Relaxed structures from a DFT study of the gas-phase silylation MoO2(acac)2 + SiH2Cl2 → MoO2(SiHCl2)(acac) + Hacac; Hacac: acetylacetone (enol), acac: acetylacetonate

They can include metastable forms and fragments. Learned potentials proposed many of the starting structures.

A free molecule (5 C, 2 Cl, 8 H, 1 Mo, 4 O and 1 Si atoms, singlet), relaxed in ωB97X-D3(BJ):
21
pbc="F F F"
Mo 1.207 -1.5 -0.637
C -2.076 0.566 1.483
H -1.807 0.153 2.468
H -2.858 -0.088 1.066
H -2.459 1.588 1.594
C -0.872 0.496 0.592
O -0.387 -0.677 0.438
C -0.336 1.642 -0.013
H -0.803 2.609 0.168
C 0.789 1.571 -0.835
C 1.375 2.797 -1.472
H 1.379 2.663 -2.564
H 0.818 3.705 -1.211
H 2.423 2.898 -1.151
O 1.402 0.475 -1.107
Cl -1.971 -3.435 -0.137
Si -0.016 -3.402 0.507
H 0.526 -4.759 0.282
Cl -0.029 -3.107 2.543
O 2.649 -1.927 0.101
O 1.047 -2.267 -2.118
